First-principles data

crystal  functional  remark  thermochemical threshold at 0 K [eV]
gas-phase electron-impact dissociative ionization SFBr + e⁻ → F⁺ + SBr + 2e⁻  PBE0-D3(BJ)//ωB97X-D3(BJ)  not checked against measurements  20.78